Calculated properties

Zr3TeSe2 [P-6m2] by r2SCAN → shear modulus of elasticity 71 GPa, E 177 GPa
B2 AlRu, (310) facet by r2SCAN → work function Φ 4.18 eV
MgZnAsI [R-3m] by r2SCAN → total magnetic moment per atom 0.00 Bohr magnetons per atom
TlAg5Se [P4/nmm] by r2SCAN+rVV10 → compression modulus 58 GPa
NbV3O20P4 [I4], temperature: 300 by Boltzmann equation in r2SCAN+U → orientation-averaged phonon thermal conductivity at T = 300 K from r²SCAN+U Boltzmann transport calculations 6.65 W/mK, lattice thermal conductivity κ_l along the lowest-conductivity direction, calculated with r²SCAN+U at 300 K 2.57 W/mK, r2SCAN+U anisotropy ratio (max/min) of the lattice thermal conductivity at 300 K 3.4, mean relative phonon linewidth at 300 K (r2SCAN+U) 1.5 %, proportion of κ_lat due to intermode phonon tunnelling at 300 K (Boltzmann transport, r²SCAN+U) 8.12 %
CO2 [P4_2/mnm], temperature: 300, bands: hse06, carriers: electrons, doping: 19 by perturbation theory (r2SCAN) → ε_inf specified in the AMSET settings 1.9
Mg23Sr6Na [Fm-3m], (100) facet by r2SCAN → specific surface energy 0.61 J m-2
2H-AlAuO2 [P6_3/mmc] by r2SCAN+rVV10 → shear modulus of elasticity 78 GPa, E 206 GPa
Mg4HgCd2ZnSb16 [P1], (310) surface by r2SCAN+rVV10 (remark: perhaps lowered by a distortion) → specific surface energy 0.64 J m-2
Ca4Ta6O19 [I23], (100) surface by r2SCAN → specific surface energy 0.98 J m-2
In11Co4Ti [P2/m] by r2SCAN → shear modulus of elasticity 45 GPa, E 115 GPa
BaN3F [P6_3/mmc] by HSE06 → atomic volume 19.8 A^3/atom
GaNaSi3As2 [R3m] by HSE06 → calculated minimum direct band gap 0.31 eV
Ta3BaO8 [Cmmm] by r2SCAN, for the best-conducting or the mean polarisation → energy ħω_pl of the lowest plasma resonance (highest-conductivity or mean polarisation) 1.91 eV
AuBa [Cmcm] by r2SCAN → total magnetic moment per atom 0.00 Bohr magnetons per atom
SnMnCu2O4 [P2/m] by r2SCAN+U → density 5.82 g/cc, energy relative to competing phases 68 meV per atom